First-principles data

polar o-Hf0.5Zr0.5O2 with 6.25% of the cations replaced by Ga and 1.56% of the O sites left vacant as compensation, (001) thin film under -2% epitaxial strain, equal biaxial, one Hf15Zr15Ga2O63 SQS supercell, single-domain, Cartesian 1 along the longest lattice vector of the polar cell, 3 along +P with fluorite as the zero of polarization by LDA (remark: not checked against measurements) → piezoelectric modulus e33 -0.55 C/m2, piezoelectric modulus e31 -0.04 C/m2, piezoelectric modulus e32 -1.47 C/m2, piezoelectric modulus e15 0.11 C/m2, piezoelectric modulus e24 1.06 C/m2
α-alumina (R-3c), Ca atom occupying an Al lattice site, net magnetization 1 μB (q = 0), 0 μB (q = -1) by DD-r2SCAN → mass-weighted structural difference ΔQ = (Σ mi ΔR_i²)^½ between charge states 0 and -1 1.75 amu^½ Å, largest atom displacement on changing charge state, 0/-1 0.17 angstrom
RhCl(CO)2* + BH2* → Rh(CO)2* + BH2Cl* on Rh(211) by rev-vdW-DF2 (remark: this method puts whole depositions too far uphill) → reaction energy at infinite separation of the adsorbed species 0.17 eV
gas-phase dissociation Ta(NtBu)(NEtMe)3⁻ → Ta(NEtMe)3⁻ + NtBu by ωB97M-V//ωB97X-D3(BJ) (remark: not checked against measurements; the double hybrid and the other functionals disagree; the ion is at best metastable) → energy change on dissociation at 0 K 5.99 eV
InGaZnO4 (amorphous, quench rate = 270 K/ps), O atom (neighbours Ga at 1.87 Å (which has 4 O), In at 2.14 Å (6 O), In at 2.25 Å (6 O), In at 2.33 Å (6 O)), melt-quench model no. 3, without defects, 1 eV smearing, energy calibration from the experimental ZnO peak position by r2SCAN with a full core hole (remark: not checked against measurements; a learned potential made the glass) → peak absorption cross section at the oxygen K edge (1st peak out of 3) 1.24 Mb, O K-edge XAS intensity at the top of peak 2 of 3 (as a cross section) 1.15 Mb, O K-edge XANES peak cross-section (peak 3 of 3) 0.31 Mb
gaseous AgH, name: silver monohydride by PBE0-D3(BJ)//ωB97X-D3(BJ) (remark: not checked against measurements) → IP_vert 9.27 eV, adiabatic ionization energy (AIE) 9.22 eV, vertical electron affinity 0.54 eV, adiabatic electron affinity 0.59 eV, vertical detachment energy of the anion 0.61 eV
an adlayer of tmm on Al-terminated RuAl(100), 1.07 nm² cell, tmm: trimethylenemethane by r2SCAN+rVV10//rev-vdW-DF2 (remark: not checked against measurements; a forced packing, past saturation) → adlayer formation energy per adsorbate at 4.7/nm², with gaseous CH4 and H2 as reference states 4.42 eV, adlayer formation energy per adsorbate at 5.6/nm², with gaseous CH4 and H2 as reference states 5.12 eV
hydroxylated m-HfO2(-111) (2.3 terminal OH nm⁻², 2.3 bridging OH nm⁻²), reaction O-H* + TaCl5 → O-TaCl4* + HCl (first ligand exchange), periodic surface cell, 1.31 nm² by rev-vdW-DF2//r2SCAN+rVV10 (remark: not checked against measurements) → E(separated products, best site found) − E(separated reactants) -1.72 eV
anatase cell of 8 TiO2 units with 1 of its titanium atoms replaced by tin, (001) thin film, -2% in-plane biaxial strain, P-42m, ideal anatase setting with a ≤ b, single domain, clamped cell, 0 K by r2SCAN+rVV10 with PBEsol's Born charges and ε∞ (remark: this method missed its lab check; its symmetry isn't settled) → mean static relative permittivity 31.7, out-of-plane static dielectric constant 23.0, static relative permittivity along the a axis 36.0, static dielectric constant along b 36.0, total (ionic + electronic) dielectric constant in the c direction 23.0
elementary step CH2CH* → CH2C* + H* at the Al/Ir-terminated (110) surface of IrAl by rev-vdW-DF2 (remark: not checked against measurements) → reaction energy at infinite separation of the adsorbed species 0.00 eV
gaseous IrHF⁺, triplet, cation of: fluorohydridoiridium by ωB97X-D3(BJ) → ZPE correction 0.236 eV
Cu2LiP2Y (P-3m1), structure optimized with r2SCAN by r2SCAN + SOC + Boltzmann transport with a constant relaxation time (remark: the same calculation in r2SCAN missed its lab check on Hall coefficients for a constant mean free path) → weak-field ordinary Hall coefficient at 295 K with the magnetic field along the a axis -35.0 ×10⁻¹⁰ m³/C, ordinary part of the weak-field Hall coefficient at 295 K for H//c (RH < 0 if electron-like) 23.9 ×10⁻¹⁰ m³/C, ordinary Hall effect (OHE) coefficient averaged over orientations at 295 K (weak field, negative for electrons) -15.4 ×10⁻¹⁰ m³/C